compound & symmetry & theory & calculated band gap [eV] \\
\hline
Ba4Co2O11P2 & R-3m, #166 & r2SCAN+U & 3.03 \\
InRbTeSe & Imm2, #44 & HSE06 & 0.94 \\
ClF·HF & P21, #4 & r2SCAN+D4 & 3.36 \\
PbB2O3F2 & Pc, #7 & r2SCAN+rVV10 & 5.75 \\